Task: estimate the PBEsol result for IrLiS2 [R-3m, no. 166].
Answer: calculated direct gap Eg,dir 1.060 eV

Task: estimate the r2SCAN result for Ni2PdVGe2 [P4mm, no. 99] (P = 15 GPa).
Answer: minimum optical phonon frequency ω_min at the Γ point (imaginary modes negative) 110.5 cm-1

Task: estimate the PBEsol result for CdAlAsO [Pca21].
Answer: vt (polycrystal) 2.196 km/s and elastic Debye temperature θD 277.2 K

Q: What does PBEsol give for ScBaSiF [P4/nmm, no. 129] ((100) biaxial strain, ε = -0.75%)?
A: The elastic strain energy is 0.734 meV atom⁻¹ and the mean in-plane stress σ∥ (positive = tensile) is -0.653 GPa.

Task: estimate the PET-OMAD-S (machine-learned potential) result for InAg2Ca [Fm-3m, no. 225].
Answer: atomic volume 20.7 Å3/atom

Q: What does r2SCAN give for AlGa2In2Sb5 [Imm2, no. 44]?
A: The ΔEf is -0.23 eV/atom.

Q: What does HSEsol give for Pd8VTi [P4/m, no. 83]?
A: The atomic volume is 14.4 Å3/atom.

Q: What does HSE06+D3 give for YLiCl4 [C2/m, no. 12] (under uniaxial strain of +1% in the [010] direction)?
A: The calculated direct gap Eg,dir is 5.378 eV, the elastic strain energy is 0.213 meV atom⁻¹ and the applied uniaxial stress (σ > 0 for tension) is 0.474 GPa.

Q: What does N12 give for MgCN2 [Pnma, no. 62]?
A: The E − E(P63/mmc) is 36.95 meV atom⁻¹.

Q: What does r2SCAN give for Au4SnSiS6 [Cm]?
A: The minimum optical phonon frequency ω_min at the Γ point (imaginary modes negative) is 32.04 cm-1.

Task: estimate the AM05 result for AgTi2 [I4/mmm, no. 139] (under uniaxial strain of -1.5% in the [001] direction).
Answer: density of states N(E) averaged over approximately EF ± 0.2 eV 0.685 states/eV per atom and average vF 3.307 10⁵ m/s

Q: What does HSE06 give for InCuRhMg [Pmmm, no. 47]?
A: The calculated band gap Eg is 0.00 eV.